Calculated properties

According to r²SCAN+rVV10, KNd(CO3)2 in Pc has a formation energy of -2.3 eV per atom.
According to r²SCAN+rVV10, AsNb in I4<sub>1</sub>md, tetragonal has a formation energy of -0.8 eV per atom.
At the r²SCAN level, Y4Ge3 in I-43d shows a formation energy of -1.0 eV per atom.
At the r²SCAN level, B<sub>4</sub>Mo<sub>5</sub>V in P4/m, tetragonal shows a formation energy of -0.5 eV per atom.
According to r²SCAN, SiZnZr<sub>4</sub> in P4/mcc, tetragonal has a formation energy of -0.5 eV per atom.
According to r²SCAN+rVV10, HgCdO2 in C2/m has a formation energy of -0.9 eV per atom.
According to r²SCAN, BiCo<sub>2</sub>O<sub>6</sub> in P-31m, trigonal has a formation energy of -1.1 eV per atom.
According to r²SCAN, Bi<sub>3</sub>O<sub>2</sub>Sr<sub>7</sub> in I4/mmm, tetragonal has a formation energy of -1.7 eV per atom.
At the r²SCAN level, Cd<sub>5</sub>OS<sub>4</sub> in I-4, tetragonal shows a formation energy of -0.9 eV per atom.
At the r²SCAN level, LaSc2O4 in Cmcm shows a formation energy of -3.6 eV per atom.
At the r²SCAN+rVV10 level, rhombohedral PbNb2O6 in R3m shows a formation energy of -2.6 eV per atom.
At the r²SCAN level, CaNbO<sub>6</sub>SrTi in F-43m, cubic shows a formation energy of -3.2 eV per atom.
According to r²SCAN, HfSnY in I4/mmm, tetragonal has a formation energy of -0.6 eV per atom.
According to r²SCAN, Al<sub>4</sub>Ca<sub>2</sub>O<sub>11</sub>Y<sub>2</sub> in Cm, monoclinic has a formation energy of -3.4 eV per atom.
According to vdW-DF-cx, InSiSe3 in R-3 has a formation energy of -0.5 eV per atom.
At the r²SCAN level, O<sub>6</sub>TeZn<sub>3</sub> in C2/c, monoclinic shows a formation energy of -1.5 eV per atom.
According to r²SCAN, Co<sub>3</sub>MnSi<sub>4</sub> in R3, rhombohedral has a formation energy of -0.4 eV per atom.
At the r²SCAN level, MnS<sub>6</sub>Ti<sub>2</sub> in P-31m, trigonal shows a formation energy of -1.2 eV per atom.
At the r²SCAN level, In2Ti5N3 in R-3m shows a formation energy of -1.4 eV per atom.
According to vdW-DF-cx, GeInSe in R-3m, rhombohedral has a formation energy of -0.3 eV per atom.
At the r²SCAN level, Fe<sub>13</sub>Zn<sub>3</sub> in Pm-3m, cubic shows a formation energy of 0.0 eV per atom.
At the r²SCAN+U level, CuMg<sub>2</sub>O<sub>8</sub>V<sub>2</sub> in P2<sub>1</sub>/c, monoclinic shows a formation energy of -2.4 eV per atom.
According to r²SCAN+U, Ag<sub>2</sub>CuMnO<sub>4</sub> in P2/m, monoclinic has a formation energy of -1.0 eV per atom.
According to r²SCAN, B2 HgMg has a formation energy of -0.2 eV per atom. Measurements on it find a formation enthalpy of -56.3 kJ/mol for HgMg (298 K, Knudsen effusion mass spectrometry).